Ti2Ta5Mo (space group I4/mmm) / PET-OMAD-S (machine-learned potential) (remark: without LO-TO splitting) / highest Γ-point phonon frequency: 229 cm-1
C<sub>2</sub>Hf<sub>3</sub>N<sub>2</sub>Ta (space group P4/mmm, #123) / PBEsol (remark: without LO-TO splitting) / highest Γ-point phonon frequency: 648 cm-1
FeNb<sub>2</sub>V<sub>3</sub> (space group R-3m, #166), ε<sub>biax</sub> = -3% in the (0001) plane / PBEsol (remark: without LO-TO splitting) / highest Γ-point phonon frequency: 422 cm-1
aluminum monoxycarbide (Al<sub>2</sub>CO) (space group R-3m, #166), ε<sub>biax</sub> = +2% in the (11-20) plane / MACE-MPA-0 (machine-learned potential) (remark: without LO-TO splitting) / highest Γ-point phonon frequency: 633 cm-1